Calculated properties

VGa<sub>2</sub>Al<sub>8</sub> intermetallic (No. 2), (0 0 1) face, 6.9 Å film
functional: DFT-PBEsol
electron work function: 4.48 eV

magnesium cadmium zinc selenide Mg<sub>3</sub>CdZn<sub>2</sub>Se<sub>6</sub> (No. 8), neutral Se vacancy (V<sub>Se</sub>) (site 6 of 6), 36-atom cell, from the pure elements
functional: DFT-PBEsol
formation enthalpy: 3.63 eV

Ca<sub>2</sub>GeN<sub>4</sub>Si (No. 82)
functional: DFT-HSE06
theoretical largest spacing between adjacent energy levels near the Fermi level: 5.001 eV
theoretical E<sub>gap</sub> (HOMO-LUMO): 5.001 eV

Y8TeSeS6 (Immm)
functional: DFT-PBEsol
formation energy from the elements: -1.99 eV atom⁻¹

AsTeY (No. 129), neutral Te vacancy (V<sub>Te</sub>), 48-atom cell
functional: DFT-PBEsol
electronic DOS in a window of about ±0.4 eV centered on the Fermi energy: 0.262 states/eV per atom

Ti2Co3Al3 (P4mm)
functional: DFT (LDA)
electronic DOS in a window of about ±0.4 eV centered on the Fermi energy: 0.655 states/eV per atom

CoNi3Cu2 (P-3m1)
functional: PET-OMat-S (machine-learned potential)
K<sub>0</sub>: 177 GPa

silver thallium tin chloride AgTlSn<sub>2</sub>Cl<sub>6</sub> (No. 1), neutral Sn vacancy (V<sub>Sn</sub>) (6-fold site), 30-atom cell, from the pure elements
functional: DFT-HSE06
remark: doubtful: it includes the strain energy of another functional's geometry
formation enthalpy: 1.24 eV